Calculated properties

[r2SCAN+rVV10] Nb9AsO25 (P4/n), [110] axis strained by +3%, remaining dimensions unchanged: calculated band-gap energy = 2.59 eV
[HSE06] In4GaP4As (R3m), on the lattice of In4GaP4Sb: calculated band-gap energy = 0.68 eV
[r²SCAN] Pt4YCa3 (I4/mmm): formation energy = -1.05 eV/atom
[r²SCAN] CsCl-type GaCo, pressure: 10 GPa: N(E) within ~0.2 eV of EF = 0.573 states/eV per atom, mean Fermi velocity ⟨vF⟩ = 2.790 10⁵ m/s
[GGA-PBEsol] W5V4Ta (P4/mmm): C33 = 400.4 GPa, C44 = 56.84 GPa, Hill-averaged Poisson ratio = 0.375, longitudinal sound speed in the polycrystalline material = 4.922 km s⁻¹, polycrystalline shear wave velocity = 2.199 km s⁻¹, ΘD (elastic) = 301.8 K
[r²SCAN] Ga3O (P6_322): volume per atom = 15.4 Å3/atom
[LDA] W2Si3C5 (Imm2): N(E) within ~0.2 eV of EF = 0.396 states/eV per atom
[HISS] Cu3Ni4Co (P2/m), -1% (001) biaxial strain (remark: doubtful): average in-plane stress (σxx + σyy)/2 (tensile > 0) = -2.798 GPa
[HSE06+D3(BJ)] C10H10Cl2CdN6O2 (P-1), pressure: 1 GPa: calculated lowest direct band-gap energy E_dir = 3.745 eV
[rev-vdW-DF2] GaB2N2Sb (Fmm2) (remark: doubtful: it relaxed to a cell whose proportions differ from the given one's by over 8%): volume per atom = 14.7 Å3/atom
[r²SCAN] HfPd (Pmma): calculated band-gap energy = 0.00 eV
[PBEsol+DMFT] CuRhCa3 (P2_1/m): max. long-lived d moment (PM state) = 0.019 μ_B, largest equal-time local magnetic moment of any d shell = 0.877 μ_B, quasi-particle mass in units of the bare band mass = 1.011